Simulation summary

a-SiO2 slab with 4.1 surface OH per nm², reaction O-H* + HfCl4 → O-HfCl3* + HCl at a full inhibitor layer of butyltrihydroxysilane (bound by Si(nBu)(OH)3 + H* → SiC4H11O2* + H2O; 2.8 per nm²), 1.45 nm² cell, gas at 10 Pa by transition-state theory on optB88-vdW//r²SCAN+rVV10 (remark: not checked against measurements; one patch of a glass that a learned potential made; the slab has a lower form; with estimated vibrations) => decadic logarithm of the rate coefficient in s⁻¹ for reaction out of the adsorbed state at 250 °C 0.8